DFT results

formula	system	functional	d_Ni-Si (new bond, final state) [angstrom]
silicon (100)-(2×1) surface, dimer dangling bonds each saturated by one H	reaction Si-H* + NiCp2 → Si-Ni(C5H5)* + CpH (ligand exchange on a hydrogen-ended surface), periodic surface cell, 1.18 nm²	r2SCAN+rVV10	2.28